Calculated properties

We ran r2SCAN+rVV10 on polar o-HfO2 with 3.12% of the cations replaced by Sr and 1.56% of the O sites left vacant as compensation (film orientation (001), biaxial strain -1%, alloy model: one Hf31SrO63 SQS, domain state: single, tensor axes: 1 = long axis, 3 = P direction from the fluorite reference) and found that its clamped-ion e33 is 0.60 C/m2, its e33, ionic part is -1.73 C/m2 and its elastic constant C33 without internal-strain relaxation is 450 GPa.
We ran r2SCAN+rVV10 on wz-AlN with a cation-site Lu concentration of 33.3% (unstressed single-domain crystal, disorder represented by a single Al32Lu16N48 quasirandom cell) and found that its clamped-ion e33 is -0.49 C/m2, its e33, ionic part is 2.65 C/m2 and its elastic constant C33 without internal-strain relaxation is 369 GPa.